amorphous Ga-Zn-O with Ga:Zn = 5:1, Ga atom (bonded to 4 O; 3.91 Å from the defect) (the lower in coupling of 2 such) at interstitial H (charge -1; as H on metal; nearest metals Ga at 1.6 Å, Ga at 1.7 Å, Ga at 2.8 Å, Ga at 3.0 Å and Ga at 3.1 Å) by r2SCAN meta-GGA (remark: such values missed their lab check; a learned potential made the glass; usually not the lowest form at this charge) => quadrupole coupling C_Q of ⁷¹Ga 20.6 MHz, field-gradient asymmetry η 0.63
hexagonal La2O3 in P-3m1, Al–N defect pair (Al_La–N_O), global-minimum configuration found for each charge state by HSE06 hybrid DFT (remark: the supercell may bias an open shell's anisotropy; not checked against measurements) => change in formation energy at a hydrostatic volume change of -1.5% (charge +4, Fermi level at the valence band top) 115 meV, change in formation energy at a hydrostatic volume change of +1.5% (charge +4, Fermi level at the valence band top) -132 meV, change in formation energy at -2% biaxial strain in the (001) plane (charge +4, Fermi level at the valence band top) 291 meV, change in formation energy at +2% biaxial strain in the (001) plane (charge +4, Fermi level at the valence band top) -10 meV, change in formation energy at -1% strain under uniaxial stress along [100] in the most favourable orientation (charge +4, Fermi level at the valence band top) 122 meV, change in formation energy at +1% strain under uniaxial stress along [100] in the most favourable orientation (charge +4, Fermi level at the valence band top) 11 meV
Ru(0001), with a quarter layer of O in hcp hollows (2×2), band of the symmetric Si-C stretch of CH3 bonded to Si (one mode per cell) at the reacting site after the step SiMe3(NMe2) → SiMe3* + NMe2*, 1.0 nm² cell by DFT (PBEsol) (remark: not checked against measurements; the product may have lower forms) => infrared intensity (per cell, field normal to the surface) 0.1 km/mol
SiO2 on the polar planes of SiC (4H polytype), C vacancy (charge -2; 3.8 Å into the 4H-SiC from the interface at the Si face (0001) of 4H-SiC; nearest its centre are Si at 1.2 Å, Si at 1.9 Å and Si at 1.9 Å) in a stack by PBEsol on HSE06 geometries (remark: atoms' shifts narrowly missed their lab check; one small model of the interface) => initial-state C 1s binding-energy shift caused by the defect (mean over 2 atoms 3.1 Å from the defect's centre, the higher in value of 2 sorts there) -0.66 eV, initial-state C 1s binding-energy shift caused by the defect (mean over 3 atoms 3.2 Å from the defect's centre) -0.94 eV, initial-state C 1s binding-energy shift caused by the defect (one atom 3.3 Å from the defect's centre, the lower in value of 2 sorts there) -1.02 eV, initial-state C 1s binding-energy shift caused by the defect (one atom 3.3 Å from the defect's centre, the higher in value of 2 sorts there) -0.96 eV, initial-state Si 2p binding-energy shift caused by the defect (one atom 3.5 Å from the defect's centre) -0.65 eV